Simulation summary

| Formula | Symmetry | System | Functional | Shortest Hf–As bond length, q = +1 [Å] | off-center displacement of Hf (charge state +1) [Å] | Shortest Hf–As bond length, q = 0 [Å] | off-center displacement of Hf (charge state 0) [Å] |
|---|---|---|---|---|---|---|---|
| luzonite Ga3AlAs4 | P-43m | Hf on Ga's site, an ordered alloy | DD-RSH-CAM | 2.59 | 0.02 | 2.60 | 0.02 |